DFT results

- RuLuGe (Pnma, orthorhombic): r2SCAN real part of the dielectric constant at a wavelength of 633 nm 2.6, imaginary relative permittivity (2nk) at 633 nm 17
- GaHgSeCl (P3m1, trigonal): r2SCAN+rVV10 theoretical min. direct gap (incl. SOC) 2.10 eV